DFT results

Calculations on the reaction Mo(CO)6 → MoC6O6* (in which its C bonds to the surface's O) on unpassivated a-HfO2 slab without adsorbates (surface cell area 1.19 nm²) with r²SCAN+rVV10 (remark: not checked against measurements; one patch of a glass that a learned potential made) yield a reaction energy with the products still adsorbed, referenced to the separated reactants of -1.35 eV.
With optB88-vdW//r²SCAN+rVV10, we obtain for the reaction AlHMe2 → C2H6Al* + H* (by C-H scission, on the surface's metal atoms; AlHMe2 = hydridodimethylaluminium) at a full inhibitor layer of butanethiol (bound by BuSH → C4H9S* + ½ H2; 5.6 per nm²), less one molecule per cell, on bare TiN(100) (1.78 nm² cell) (remark: not checked against measurements; other bonds change too; the inhibitors move aside, over an unknown barrier; the reference layer relaxed to a lower form) a reaction energy with the products still adsorbed, referenced to the separated reactants of -0.01 eV.
With rev-vdW-DF2//r²SCAN+rVV10, we obtain for the reaction C6H9* + H2O → BuCCH + OH* at a full inhibitor layer of 1-hexyne (bound by BuCCH → C6H9* + ½ H2; 6.3 per nm²) on clean ruthenium (0001) surface (surface cell area 1.57 nm²) (remark: r2SCAN+rVV10 missed its lab check on layers' densities and losses; other bonds change too) a reaction energy with the products still adsorbed, referenced to the separated reactants of 0.50 eV, a ΔE, separated reactants → separated products of 2.17 eV and a desorption energy of the gaseous by-product of 1.67 eV.
Calculations on the reaction N-H* + MoOCl4 → N-MoOCl3* + HCl on α-cristobalite SiO2(101) with a surface NH2 density of 4.9 nm⁻² (surface cell area 1.63 nm²) with HSE06-D3(BJ)//r²SCAN+rVV10 (remark: not checked against measurements; the adsorbed by-product has given its proton to another atom; the slab has a lower form; the surface is metastable, as it has a lower form) yield a reaction energy with the products still adsorbed, referenced to the separated reactants of -1.58 eV and a desorption energy of the gaseous by-product of 1.03 eV.